Computed values

| Crystal | Space group | Case | Theory | Remark | Highest zone-center phonon frequency [cm⁻¹] |
|---|---|---|---|---|---|
| K2SCl4 | I4/mmm | - | PBE0 | without LO-TO splitting | 271 |
| Al2Co2Ti | I4/mmm | at 6 GPa | MACE-MPA-0 (machine-learned potential) | doubtful: it relaxed to a cell whose proportions differ from the given one's by over 8%; without LO-TO splitting | 346 |
| delafossite ScCuO2 | R-3m | - | DFT (PBEsol) | without LO-TO splitting | 693 |
| In4NPAs2 | R3m | +1% uniaxial strain along [1-100] | DFT (r2SCAN) | without LO-TO splitting | 503 |
| Cd3S2Se | Immm | - | DFT (PBEsol) | without LO-TO splitting | 237 |
| GaIn3Se3S | R3m | +3% shear strain between [1-100] and [0001] | rVV10 | without LO-TO splitting | 255 |
| CsGeO6I | P312 | - | SevenNet-0 (machine-learned potential) | without LO-TO splitting | 637 |
| FeTlB2O6 | R-3 | - | DFT (r2SCAN) | not the ground state; without LO-TO splitting | 1214 |